compound & space group & method & interband ε$_2$ averaged over 800–2500 nm \\
\hline
Hf2Ir5Ga & Pbam & r2SCAN & 34 \\
Al$_{13}$Ba$_7$ & P$\bar{3}$m1 & r2SCAN & 39 \\
IrNb$_2$B$_2$ & Immm & r2SCAN & 45 \\
Rh2Ga3 & I4/mmm & r2SCAN & 31 \\
SrNiRuB2 & I-4m2 & r2SCAN & 28 \\
PtCoMnNb & Pmmm & r2SCAN & 24 \\
NiSmGe & Pnma & r2SCAN & 21 \\
AuYLaSi$_3$ & Fmmm & r2SCAN & 21 \\
Al$_4$ZnBa$_2$Ge$_3$ & P$\bar{4}$m2 & r2SCAN & 30 \\
LaCo4Ge6 & I-42m & r2SCAN & 15 \\
Sc3AsTe2 & C2/c & r2SCAN & 13 \\
Ru$_3$WV$_2$ & P4/mmm & r2SCAN & 51 \\
Al$_3$GaTi$_2$ & Cmmm & r2SCAN & 35 \\
CaScSn2 & Amm2 & r2SCAN & 17 \\
AlZnTa$_2$ & Amm2 & r2SCAN & 32 \\
PdBa$_2$Si$_3$ & Fmmm & r2SCAN & 22 \\
Pd$_8$B$_2$Sb & C2/m & r2SCAN & 44 \\
Rh$_2$SrGeP & I4mm & r2SCAN & 22 \\
Bi$_2$PdCa$_2$ & C2/m & r2SCAN+rVV10 & 21 \\
IrSmSi$_3$ & I4mm & r2SCAN & 27 \\
Cu$_3$MgCa$_2$As$_4$ & P$\bar{4}$m2 & r2SCAN & 4.4 \\
IrRh$_3$Zr$_4$ & I4/mmm & r2SCAN & 29 \\
Sc5GeS4 & I4/m & r2SCAN & 5.4 \\
Ru$_2$YbSi$_2$ & I4/mmm & r2SCAN & 31 \\